When a neutral vacancy on the selenium sublattice (site 5 of 6) in RaGa2SiSe6 (space group #1) (relative to the pure elements, supercell of 30 atoms) is calculated with GGA-PBEsol, the ΔE_f is 1.8 eV.